TM run on InHBr in C2/m, (001) facet, 13.4 Å film (remark: doubtful: it includes the strain energy of another functional's geometry) finished: surface formation energy = 0.12 J m⁻²
HISS+SOC run on YbPb3 in Pm-3m, (111) facet, 5.6 Å film (remark: doubtful: it includes the strain energy of another functional's geometry) finished: surface formation energy = 0.42 J m⁻²
vdW-DF3-opt1 run on HfZr2Rh2NiAl3 in Amm2, (010) facet, 18.2 Å film (remark: doubtful: it includes the strain energy of another functional's geometry) finished: surface formation energy = 2.26 J m⁻²
HSE06 run on NaRuPb2O6 in P21/c, (001) facet, 4.0 Å film (remark: doubtful: it includes the strain energy of another functional's geometry) finished: surface formation energy = 0.63 J m⁻²